Calculated properties

Ag5 Te3 (No. 140)
functional: r2SCAN+rVV10
electrons per atom (filled shells, Ag 4d): 9.8
band centre from the Fermi level (filled shells, Ag 4d): -4.51 eV
electrons per atom (filled shells, Te 5s): 1.9
band centre from the Fermi level (filled shells, Te 5s): -11.41 eV
electrons per atom (filled shells, Te 5p): 4.6
band centre from the Fermi level (filled shells, Te 5p): -2.89 eV

Nb1 P1 V1 (No. 62)
functional: DFT (r2SCAN)
plasma frequency: 4.12 eV
rms Fermi velocity: 3.92 ×10⁵ m/s
resistivity times mean free path: 12.0 ×10⁻¹⁶ Ω m²
lowest plasma frequency: 3.72 eV
highest plasma frequency: 4.62 eV
resistivity times mean free path along best axis: 9.57 ×10⁻¹⁶ Ω m²

Al2 Te1 Y5 (No. 140)
functional: DFT (r2SCAN)
electrons outside the atoms per formula unit: 0.20

Ca4P (Pm-3m)
functional: r2SCAN+rVV10
unscreened plasma energy of free electrons: 1.53 eV
lowest plasmon: 6.74 eV
sunlight absorbed by an opaque piece: 54 %
daylight through a 10 nm film: 55 %
mean interband ε2 from 800 to 2500 nm: 21

As1 Gd2 O2 Sb1 Zn2 (No. 99)
functional: DFT (r2SCAN)
effective density of valence states at 300 K: 9.8e+19 per cm³
distance to the next valence band of its spin: 0.00 eV
distance to the valence top of the other spin: 0.01 eV

Ba2Zn3Ga4Ge (P-4m2)
functional: DFT (r2SCAN)
mean Bader charge (Ba): 1.21 e
mean Bader charge (Zn): -0.23 e
mean Bader charge (Ga): -0.29 e
mean Bader charge (Ge): -0.57 e

Br5 Cs1 Sn2 (No. 140)
functional: r2SCAN+rVV10
electrons per atom (filled shells, Cs 5p): 6.0
band centre from the valence band top (filled shells, Cs 5p): -6.84 eV
electrons per atom (filled shells, Sn 5s): 1.9
band centre from the valence band top (filled shells, Sn 5s): -4.71 eV
electrons per atom (filled shells, Sn 5p): 1.5
electrons per atom (filled shells, Br 4p): 5.4

Mn2 Ti3 V1 (No. 123)
functional: DFT (r2SCAN)
mean Bader basin volume (Ti): 12.0 Å³
mean Bader basin volume (V): 18.2 Å³
mean Bader basin volume (Mn): 18.6 Å³

Hf5ZnIn4 (P4/mmm)
functional: DFT (r2SCAN)
states at the Fermi level per eV per atom of its element (Hf 5d): 0.91
states at the Fermi level per eV per atom of its element (Zn 3d): 0.023
states at the Fermi level per eV per atom of its element (In 5s): 0.020
states at the Fermi level per eV per atom of its element (In 5p): 0.18

Ge2 Pt1 Y2 (No. 12)
functional: hybrid DFT (HSE06)
calculated band gap: 0.00 eV

H1 In2 Pd6 (No. 225)
functional: DFT (r2SCAN)
states at the Fermi level per eV per atom of its element (Pd 4d): 0.47
states at the Fermi level per eV per atom of its element (In 5s): 0.15
states at the Fermi level per eV per atom of its element (In 5p): 0.099
states at the Fermi level per eV per atom of its element (H 1s): 0.065

Co1 Rh1 Ru1 V1 (No. 47)
functional: DFT (r2SCAN)
width of hyperbolic range: 0.00 eV
mean interband ε2 from 800 to 2500 nm: 72

Ca1 Rh1 Zn1 (No. 62)
functional: DFT (r2SCAN)
unscreened plasma energy of free electrons: 3.95 eV
least unscreened plasma energy over polarisations: 3.31 eV
lowest plasmon: 9.38 eV
plasmonic quality −ε1/ε2 at 633 nm: 0.18
sunlight absorbed by an opaque piece: 41 %
daylight through a 10 nm film: 27 %

Sc4Pt2Al (R-3m)
functional: DFT (r2SCAN)
bulk modulus: 108 GPa

Co5 Ni4 Pt4 (No. 87)
functional: DFT (r2SCAN)
remark: metallic, and in good metals electrons carry most of the heat
bulk over shear modulus: 2.41
longitudinal sound speed: 5.08 km/s
transverse sound speed: 2.63 km/s
mean sound speed: 2.94 km/s
Debye temperature: 379 K
minimum lattice thermal conductivity: 1.1 W/(m K)

Mg5 Rh6 Ti1 (No. 65)
functional: DFT (r2SCAN)
states at the Fermi level per eV per atom of its element (Ti 3d): 0.41
states at the Fermi level per eV per atom of its element (Rh 4d): 0.44

ordered Ba₀.₅Sr₀.₅As (No. 8)
functional: r2SCAN+rVV10
elastic constant (C46): -5.3 GPa

Bi1 C2 Sb1 Ti4 (No. 187)
functional: DFT (r2SCAN)
reflectance (450 nm): 41 %
reflectance (550 nm): 50 %
reflectance (633 nm): 58 %
reflectance (650 nm): 58 %

Ca1 Cu2 O3 (No. 59)
functional: DFT (r2SCAN)
electrons per atom (filled shells, Cu 3d): 9.3
band centre from the valence band top (filled shells, Cu 3d): -2.55 eV
electrons per atom (filled shells, O 2p): 5.2
band centre from the valence band top (filled shells, O 2p): -3.45 eV

Al1 Co1 O6 Y2 (No. 14)
functional: r2SCAN+U shifted to the HSE06 gap
refractive index at long wavelengths: 2.07
electronic permittivity: 4.30
refractive index at 589 nm: 2.12
birefringence at long wavelengths: 0.027
birefringence at 589 nm: 0.030
Abbe number: 30

Ge2 In3 La3 Ru1 (No. 189)
functional: DFT (r2SCAN)
unscreened plasma energy of free electrons: 2.29 eV
least unscreened plasma energy over polarisations: 2.16 eV
lowest plasmon: 13.07 eV
sunlight absorbed by an opaque piece: 49 %
daylight through a 10 nm film: 19 %
width of hyperbolic range: 0.00 eV

GdY7O12 (I212121)
functional: DFT (r2SCAN)
hole mass (along c): 4.0 m_e
hole mass (along b): 7.5 m_e
hole mass (along a): 12 m_e

B2 Co5 Zr1 (No. 71)
functional: DFT (r2SCAN)
net moment: 0.75 μB per atom

Sr3Ga3NbSi2O14 (P321)
functional: r2SCAN shifted to the HSE06 gap
onset of direct absorption at 1 per μm: 5.43 eV
calculated onset above band gap: 0.08 eV
onset of direct absorption at 10 per μm: 5.45 eV
direct absorption at 589 nm: 0.00 per μm
efficiency of an ideal solar cell 0.5 μm thick by direct absorption: 0.0 %